Computed values

Q: What does DFT (r2SCAN) give for RuPtGa2 in P4/mmm?
A: The basal-plane ρλ is 16.30 10⁻¹⁶ Ω m² and the ρλ along the c-axis is 15.14 10⁻¹⁶ Ω m².

Task: estimate the hybrid DFT (HSE06) result for AgZnSbO4 in I-4 (on the lattice of AgZnAsO4).
Answer: calculated electronic band gap 1.7 eV

Task: estimate the SevenNet-0 (machine-learned potential) result for TaRhNi4 in F-43m (+1.5% biaxial strain in the (001) plane) (remark: without LO-TO splitting).
Answer: highest optical phonon frequency at Γ 403 cm-1

Task: estimate the DFT (PBEsol) result for LaBiO2Se in I4mm.
Answer: elastic stiffness c13 39.33 GPa, elastic stiffness c33 110.8 GPa, elastic stiffness c44 10.52 GPa and Poisson's ratio (Voigt–Reuss–Hill average) 0.338